| Crystal | Space group | Case | Functional | Remark | Result |
|---|---|---|---|---|---|
| the gas-phase oxidative addition CuCl + SiH2Cl2 → CuH(SiHCl2)Cl | - | - | ωB97X-D3(BJ) | a species has a lower, rearranged form; the path may end in a higher isomer of the product; a species is a high-lying triplet, not what would really form | Si-H distance (broken bond, in the product) 3.91 Å; Si-H Mayer bond order (broken bond, in the product) 0.00; Cu-Si distance (new bond in the product) 2.47 Å; Cu-Si Mayer bond order (new bond in the product) 0.47; Cu-H distance (new bond in the product) 1.52 Å; Cu-H Mayer bond order (new bond in the product) 0.77 |
| S-for-Si substitution at the Σ5 (310)[001] STGB of fluorite NiSi₂ | - | one solute per 0.92 nm² of boundary area | DFT-PBEsol | not checked against measurements; the fracture surfaces are metastable; the cut leaves faces that lie above the crystal's plain ones | Rice-Wang change in the work of separation per solute atom (negative if embrittling) (solute left where the cleavage finds it) -0.42 eV |
| a-MoO₃ surface (4.1 OH nm⁻²) representing the native oxide of molybdenum | - | HfCl4 adsorbed on a full inhibitor layer of aniline (bound by aniline + OH* → C6H6N* + H2O; 2.7 per nm²), less one molecule per cell,, supercell area of 1.46 nm² | transition-state theory on r2SCAN+rVV10 | not checked against measurements; one patch of a glass that a learned potential made; with estimated vibrations | Arrhenius activation energy of molecular desorption (250 °C) 1.37 eV; log10 of the prefactor of molecular desorption in s⁻¹ (250 °C) 17.8; log10 of the rate constant of molecular desorption in s⁻¹ (150 °C) 1.5; log10 of the rate constant of molecular desorption in s⁻¹ (250 °C) 4.6; log10 of the rate constant of molecular desorption in s⁻¹ (350 °C) 6.7 |
| SiHOH* dissociation into OH* and SiH* on Ru(101̄5) | - | - | harmonic transition-state theory on r2SCAN+rVV10//rev-vdW-DF2 | the same calculation in rev-vdW-DF2 missed its lab check on barriers; the barrier may be far too high, as the path may not begin at the reactant's lowest pose | log10 of the forward rate constant in s⁻¹ (200 °C) 3.5; log10 of the forward rate constant in s⁻¹ (300 °C) 5.0; log10 of the forward rate constant in s⁻¹ (400 °C) 6.0; log10 of the backward rate constant in s⁻¹ (300 °C, per site at unit coverages) -1.8 |
| amorphous indium zinc oxide (In:Zn = 1:1 in atomic ratio) with interstitial hydrogen | - | -1 charge, hydroxyl H on an O linked to Zn at 2.11 Å and In at 2.19, 2.40 Å, next O at 1.8 Å from H | DFT-r2SCAN | a learned potential made the glass; this method's wavenumbers just missed their lab check | harmonic O-H stretch wavenumber 3551 cm-1; O-H bond length 0.972 Å; Bader charge of H 0.57 e |
| gaseous RuOCl3 | - | name: trichlorooxoruthenium | r2SCAN-D4//ωB97X-D3(BJ) | not checked against measurements | vertical ionization energy 9.48 eV; adiabatic ionization energy 9.33 eV; vertical electron affinity 3.05 eV; adiabatic electron affinity 3.44 eV; anion vertical detachment energy 3.55 eV |
| Si(100)-(2×1), with one NH2 and one H on each dimer, and every NH2 on the same side of the row | - | surface Si atom (bonded to H and 2 Si, and to O of the adsorbate; 1.6 Å below the adsorbate-free surface's top heavy atom) beside reacted MoO2Cl2 (split into Cl2MoO (on N) and O (on Si)), coverage 0.85 per nm² | HSE06 ΔSCF on r2SCAN+rVV10 geometries | its lab check passed, but had no case like this; other products may be lower | core-level Si 2p3/2 binding energy (from the vacuum level of the adsorbate-free surface, calibrated to one measured line) 104.62 eV; core-level Si 2p3/2 binding-energy shift (relative to the substrate's own line) 1.26 eV |
| Al(C₂H₅)₂F(a) → Al(C₂H₅)F(a) + C₂H₅(a) at the Al-terminated Al₃Ta(110) surface | - | - | r2SCAN+rVV10//rev-vdW-DF2 | this method puts whole depositions too far uphill | reaction energy (each species adsorbed separately) 0.35 eV |
| 180° ferroelectric domain wall parallel to (100) in the polar orthorhombic (Pca2_1) phase of HfO₂ | - | -3% biaxial strain orthogonal to the polarization axis, tetragonal pattern maintained and polar layers in register | HSE06 on r2SCAN+rVV10 geometries | not checked against measurements | wall energy 292.5 mJ/m²; barrier for the whole wall to move one step (with oxygen staying in its cation tetrahedron) 75.6 mJ/m² |
| amorphous Al₂O₃/amorphous InGaZn₄O₇ heterostructure | - | O atom (bonded to 1 H at 0.98 Å and 3 Zn at 2.00 to 2.09 Å; bonded to the added H; 5.3 Å into the amorphous InGaZn4O7 from the interface) at Sn on Zn's site with added H (charge +3; 3.3 Å into the amorphous InGaZn4O7 from the interface) in a stack | r2SCAN ΔSCF on HSE06 geometries | atoms' shifts narrowly missed their lab check; one small model of the interface | core-level O 1s binding-energy shift (relative to the mean line inside the amorphous InGaZn4O7 without the defect) 1.85 eV |
| Cu | Fm-3m | solute In on the (111) surface, unreconstructed, with the A step (close-packed, with a square microfacet), on the vicinal (557) surface with terraces 12.4 Å wide, one In per 7.6 Å of step, with In in place of a step-edge Cu atom | DFT-PBEsol | converged only to about 0.04 eV | change in the work function from the clean surface's -0.02 eV |
| interstitial hydrogen near the interface between amorphous Al₂O₃ and the underlying amorphous SiO₂ | - | z = 1.5 Å into a-SiO₂ (z = 0 at interface 2), nearest bonded atoms 1 O at q = +1 and 1 Al at q = -1, ε_F = ε_VBM of a-Al₂O₃, μ set by molecular H₂ | DFT-r2SCAN | one site in one model; the H stays a proton, with its electrons on the stack's own atoms; not checked against measurements | formation energy (charge 0) 1.99 eV |
| reaction AlH2(iPr-amd)* → AlH(iPr-amd)* + H* on Al/Co-terminated CoAl(110) | - | iPr-amd: N,N'-diisopropylacetamidinate | harmonic transition-state theory on RPBE//rev-vdW-DF2 | - | log10 of the backward rate constant in s⁻¹ (300 °C, per site at unit coverages) 12.3; log10 of the reaction probability per collision from the gas (300 °C) 0.0 |
| HF₂⁻-mediated Si–Si scission of SiH₂(OH)-Si(SiH₃)(GeH₃)₂ (a cluster representing SiGe) in aqueous medium | - | 3 additional explicit H₂O, etchant at 1 mol L⁻¹, associative reaction path | PBE0-D3(BJ)/SMD//B3LYP-D4 | this method missed its lab check | Gibbs energy barrier at 25 °C (largest rise from the reactants or any minimum reached first) 52.5 kJ/mol; log10 of the Eyring rate per bond in s⁻¹ (25 °C, 1 mol/L of etchant) 3.6 |
| reaction InH₂F(g) + e⁻ → InHF⁻(g) + H(g) | - | - | PBE0-D3(BJ)//ωB97X-D3(BJ) | not checked against measurements | thermochemical threshold energy at 0 K 0.88 eV |
| atomic Br adsorbed on bare Mo(110) | - | coverage 0.89 per nm² | vdW-DF2 | - | shortest bond from adsorbate Br to surface Mo 2.74 Å |